Simulation summary

Formula; Space group; System; Theory; Remark; Result
amorphous In-Ga-Zn oxide (In:Ga:Zn = 1:1:2); -; O atom (bonded to 1 In, 1 Ga and 1 Zn at 1.82 to 2.03 Å), defect-free, quenched sample 2; DFT (r2SCAN); "such values missed their lab check; a learned potential made the glass"; "C_Q(¹⁷O) 4.68 MHz; EFG tensor asymmetry 0.35"
2-atom iridium nucleus on the clean TiC(100) surface; -; most stable cluster geometry obtained, surface reaction not included; DFT (PBEsol); the same calculation in r2SCAN+rVV10 missed its lab check; "−E_form per atom of the adsorbed cluster, relative to isolated adatoms (positive = stable) 0.52 eV; adatom detachment energy (one atom, final state an isolated adatom) 1.05 eV; formation energy per atom with respect to bulk metal 1.91 eV; Eb = (E_slab + n E_atom − E_cluster/slab)/n 6.47 eV"
shorted FeCAP made of (001)-oriented Pca21 HfO₂ and Ti(0001) electrodes; -; 8-cation-plane film, Ti (hcp) strained to match, abrupt contacts, single-domain state, P vs. cubic fluorite; RPBE on r2SCAN+rVV10 geometries; not checked against measurements; through-thickness electric field in the film (positive along P, negative against it) -1.6 MV/cm
B1 ScP; -; r2SCAN-optimized geometry; DFT (PBEsol); -; ρλ at constant λ 38.1 ×10⁻¹⁶ Ω m²
gas-phase DEA reaction HfF(OH)₂ + e⁻ → Hf(OH)₂ + F⁻; -; -; CCSD(T)//ωB97X-D3(BJ); not checked against measurements; thermodynamic threshold (T = 0 K) 3.22 eV
initially bare α-MoO3(010), after replacing 3.1 O per nm² by 2 F each; -; 1.29 nm² cell; r2SCAN+rVV10; "a rebuilt layer, which a real surface needn't reach; the slab may be too thin"; "average Bader charge, before surface modification, on surface Mo atoms that receive 1 added F 2.80 e; avg. Bader partial charge, surface Mo carrying 1 added F, after modification 2.83 e; average backbond length to O before the modification for surface Mo bound to 1 of the added F (intact backbonds only) 1.943 Å; avg. Mo-O back bond length, modified surface, intact bonds, surface Mo with 1 added F 1.927 Å"
reaction Co(tmeda)Cl2(g) + SiCl4(g) + 3 H2(g) → CoSi(s) + tmeda(g) + 6 HCl(g); -; tmeda: tetramethylethylenediamine; rev-vdW-DF2; this method missed its lab check, putting depositions too far uphill; "E_elec(products) − E_elec(reactants) 2.36 eV; reaction free energy at 200 °C with each gas at 1 bar 0.81 eV; reaction free energy at 300 °C with each gas at 1 bar 0.51 eV; reaction free energy at 400 °C with each gas at 1 bar 0.21 eV"
hydroxyl-terminated monoclinic HfO₂(-111) with 2.3 terminal and 2.3 bridged OH per nm²; -; band of the O-H stretch of hydrogen-bonded OH bonded to two Hf (one mode per cell) at the reacting site after the step O-H* + SiMe3(NMe2) → O-SiMe3* + HNMe2, simulation cell of 1.3 nm²; rev-vdW-DF2; the product may have lower forms; average length of the stretching bonds 1.004 Å
BaIrIn2; Cmcm; r2SCAN structure, axes a < c < b; LAK; -; areal ballistic conductance for transport normal to the (111) plane 0.386 ×10¹⁵ S/m²
HfSiO4; I41/amd; Si on Hf's site, charge -1, spin 1/2, about C1 symmetry, nucleus: O with 1 Si at 1.60 Å and 1 Hf at 2.15 Å, 2.41 Å from the atom with the most spin; r2SCAN on HSE06 geometries; -; "¹⁷O quadrupole coupling constant 2.56 MHz; Voronoi spin population of the atom 0.064 electrons"
bare tungsten(110) versus amorphous SiO₂, OH coverage 4.1 nm⁻²; -; "initial uptake of HfCl4 after the inhibitor N,N-dimethylaniline (100 Pa; a full layer wherever it stays), partial pressure of the precursor: 10 Pa"; transition-state theory on r2SCAN+rVV10 (no better than guessing on published processes); "this method missed its lab check on sticking probabilities; first steps on ideal surfaces, not a film's selectivity; one patch of a glass that a learned potential made; the limits are for a further step that takes 1 s or no time; the slab has a lower form; this approach missed its lab check on selectivity; uptake on W(110) may be too low"; "lower bound on the base-10 logarithm of the uptake rate on W(110) relative to SiO₂ at 150 °C -7.2; lower bound on the base-10 logarithm of the uptake rate on W(110) relative to SiO₂ at 250 °C -9.2; lower bound on the base-10 logarithm of the uptake rate on W(110) relative to SiO₂ at 350 °C -10.6; upper limit of log10 of the uptake rate on W(110) over that on SiO₂ at 150 °C 0.0; upper limit of log10 of the uptake rate on W(110) over that on SiO₂ at 250 °C 0.0; upper limit of log10 of the uptake rate on W(110) over that on SiO₂ at 350 °C 0.0"
interstitial Sb in amorphous Si₃N₄; -; in charge state +2, EF = (E_VBM + E_CBM)/2, averaged over the most favourable site per cell; DD-PBE0 on r2SCAN geometries; "not checked against measurements; a learned potential made the glass; the guest binds to a flaw of the glass in some cells"; solution energy referenced to the isolated Sb atom 1.45 eV